KO3Cl phase II(11-20) surface (space group R3m), 11.4 Å film / LAK / electron affinity 0.90 eV
H4FeMnO4 (space group P2/m), free-standing 2D crystal, 2 layers / rVV10 (remark: not the ground state) / electron affinity 1.86 eV
Bi2O2Se (bismuth oxyselenide) (space group I4/mmm), (101) facet, 3.7 Å film / r²SCAN / electron affinity 3.32 eV
Si3H, free-standing 2D crystal / GGA-PBEsol / electron affinity 3.85 eV
BN (space group F-43m), (110) surface, 7.6 Å film / PBE0@PBE / electron affinity 3.25 eV; vs measured: BN (cubic, F-43m): electron affinity = -0.3 eV
β-magnesium diphosphate(110) surface, 15.0 Å film / HSE06@PBE / electron affinity 1.90 eV
Ge5SiAsP5, neutral arsenic-on-phosphorus antisite (As_P) (site 3 of 5) in a sheet, 36-atom cell / GGA-PBE (remark: doubtful) / electron affinity 4.17 eV
BiNbS2Se2 (space group Pm), free-standing 2D crystal, 1 layer / DFT-LDA / electron affinity 5.51 eV
InAlSb2(11-20) surface (space group P3m1), 8.9 Å film / revPBE / electron affinity 3.53 eV
Sc4InN5(010) surface (space group Immm), 4.5 Å film / HSE / electron affinity 2.20 eV
BiSbSeTe2, sheet / WC (remark: doubtful) / electron affinity 4.61 eV
Ga2Al3As5(11-20) surface (space group Cm), 4.0 Å film / r²SCAN / electron affinity 3.62 eV
Bi2Sb4Se9, free-standing 2D crystal / HSE06+D3(BJ) / electron affinity 4.74 eV
tetragonal silver thiogallate(110) surface, 8.2 Å film / PW91 / electron affinity 4.39 eV
GeCrTe3 (space group R-3), free-standing 2D crystal, 2 layers / LDA+U / electron affinity 4.86 eV
LaNbO4 (lanthanum niobate) (space group I41/a), (001) facet, 8.8 Å film / GGA-PBE / electron affinity 2.99 eV
AgAlS2 (silver aluminium sulfide) (space group P3m1), (11-20) facet, 5.2 Å film / GGA-PBE / electron affinity 4.66 eV
rutile TiO2 (space group P42/mnm), (001) surface, 5.9 Å film / r²SCAN / electron affinity 4.05 eV; vs measured: TiO2 (rutile, P42/mnm): electron affinity = 3.9 eV (approximate)
SnPtS4, free-standing 2D crystal / DFT-LDA / electron affinity 5.15 eV
chalcopyrite copper aluminum sulfide(110) surface, 7.5 Å film / r2SCAN+D3(BJ) / electron affinity 3.64 eV
SnSiO4(010) surface (space group Cmmm), 6.5 Å film / r²SCAN / electron affinity 5.87 eV
SnSiGe2 (space group P3m1), (11-20) surface, 8.2 Å film, hydrogen-capped / DFT-LDA / electron affinity 3.66 eV
WMoS2Se2 (space group Cm), free-standing 2D crystal, 2 layers / HSE06@PBE (remark: doubtful) / electron affinity 3.56 eV
rhombohedral molybdenum disulphide, free-standing 2D crystal, 4 layers / DFT-LDA (remark: doubtful) / electron affinity 4.51 eV; vs measured: MoS2 (P63/mmc): electron affinity = 4 eV